1. ordered AlSe0.5S0.5 (P3m1, trigonal), +4.5% biaxial strain in the (0001) plane, other dimensions held: PET-OMAD-S+D3(BJ) (machine-learned potential) energy relative to the unstrained cell 32.36 meV/atom, mean in-plane stress, positive in tension 4.793 GPa
2. AlC2CuO6 (R-3, rhombohedral), -0.75% biaxial strain in the (0001) plane: r²SCAN energy relative to the unstrained cell 0.962 meV/atom, mean in-plane stress, positive in tension -2.282 GPa
3. ordered MoS1.5Te0.5 (P3m1, trigonal), +0.5% uniaxial strain along [11-20]: rVV10 energy relative to the unstrained cell 0.262 meV/atom, uniaxial stress, positive in tension 0.813 GPa
4. ordered In0.5Ga0.5Se0.75Te0.25 (P3m1, trigonal), +2.25% shear strain between [1-100] and [0001]: SevenNet-0+D3(BJ) (machine-learned potential) energy relative to the unstrained cell 0.281 meV/atom, shear stress 0.141 GPa